DFT results

crystal & symmetry & case & method & density of electronic states g(E) within roughly 0.4 eV on either side of the Fermi level [states/eV per atom] \\
\hline
TaVMn$_{2}$Ir$_{2}$Al$_{2}$ & P$\bar{4}$m2 & - & SCAN+rVV10 & 0.134 \\
Ti$_{3}$Pd$_{5}$ & P4/mmm & beryllium at the palladium position (next to 2 Pd and 8 Ti), 20% Be & DFT-PBEsol & 0.555 \\